With DD-PBE0, we obtain for substitutional Cl at the O site in amorphous InGaZnO4 (at an O site originally bonded to Ga at 1.82 Å, Zn at 2.01 Å, In at 2.11 Å) (remark: a learned potential made the glass; not checked against measurements; one site in one model; the ion has left its site, so it's more like an interstitial near a neutral vacancy) a (−/+) transition level below the conduction band of -0.12 eV.
Calculations on an O atom (bonded to 3 In; 3.53 Å from the defect) at an O vacancy holding one H (charge -1; as H on metal; the missing O was bonded to 3 In; nearest metals Ga at 1.6 Å, In at 2.1 Å, In at 2.1 Å, In at 2.2 Å and In at 3.9 Å) in amorphous In-Ga-Zn oxide (In:Ga:Zn = 10:1:1) with r²SCAN (remark: such values missed their lab check; a learned potential made the glass; it may ionize in a larger cell; metals trap two of the electrons, and in HSE06 such forms are almost never as stable as charge +1) yield a ¹⁷O quadrupole coupling constant (C_Q) of -4.46 MHz and an asymmetry parameter of the nuclear quadrupole interaction of 0.88.
With r²SCAN, we obtain for an H atom (neighbours Zn at 1.72 Å (which has 5 O), Zn at 1.81 Å (4 O); nearest O at 2.49 and 2.53 Å) with the most spin in its sphere at interstitial H (charge 0; as H on metal; nearest metals Zn at 1.7 Å, Zn at 1.8 Å, Ga at 3.2 Å, Ga at 3.3 Å and Ga at 3.3 Å) in gallium zinc oxide (amorphous, 1 Ga per 1 Zn) (remark: a learned potential made the glass; the structure isn't a minimum in HSE06; this form is never the stable one in HSE06) a s-orbital spin population in the atom's PAW sphere of 0.186 electrons.
Calculations on Cu_6/Si0.5Ge0.5(100)-(2×1) with each surface dimer atom capped by one H (lowest form found, unreacted with the surface) with GGA-PBEsol (remark: the same calculation in r2SCAN+rVV10 missed its lab check; an atom lies within the surface; includes the cost of raising sunken adatoms to the surface; a larger cell may hold a lower, longer shape; rests on an intact structure that is metastable against reacting with the surface) yield a binding energy per atom relative to isolated adatoms (positive = bound) of 0.55 eV and an adatom detachment energy (one atom, final state an isolated adatom) of 0.57 eV.
With ωB97M-V//ωB97X-D3(BJ), we obtain for the gas-phase ion-pair formation e⁻ + SiMe2(OH)2 → SiMe(OH)2⁺ + CH3⁻ + e⁻ (remark: not checked against measurements) a thermochemical threshold at 0 K of 10.26 eV.
Calculations on an O atom (bonded to 1 Ga and 2 Zn at 1.90 to 1.92 Å) in amorphous In-Ga-Zn oxide (In:Ga:Zn = 2:1:3) (defect-free, quenched sample 2) with r²SCAN (remark: such values missed their lab check; a learned potential made the glass) yield a ¹⁷O quadrupole coupling constant (C_Q) of 4.65 MHz and an asymmetry parameter of the nuclear quadrupole interaction of 0.46.
With HSE06+rVV10 on r2SCAN+rVV10 geometries, we obtain for an isolated Zr atom on unsupported graphene with a divacancy whose rim has 4 C sites occupied by O (remark: the same calculation in r2SCAN+rVV10 missed its lab check) a saddle-point energy for permeation relative to the free atom of -3.97 eV and an energy at the top of the pass-through path measured from the adatom state on the pristine monolayer of -1.96 eV.
With harmonic transition-state theory on optB88-vdW//rev-vdW-DF2, we obtain for breakdown of Al(CH3)2Cl2 already adsorbed on Al/Co-terminated CoAl(110) into Al(CH3)Cl2* and CH3* (remark: the same calculation in rev-vdW-DF2 missed its lab check on barriers; a bond is so stretched that an adsorbate may be little more than its pieces; a pose with a barely broken bond is lower; the barrier may be too low, as DFT didn't follow the whole path; no saddle, as the path falls straight to the products) a log₁₀ of the forward rate constant kf (s⁻¹) at 200 °C of 8.2, a log₁₀ of the forward rate constant kf (s⁻¹) at 300 °C of 8.7 and a log₁₀ of the forward rate constant kf (s⁻¹) at 400 °C of 9.1.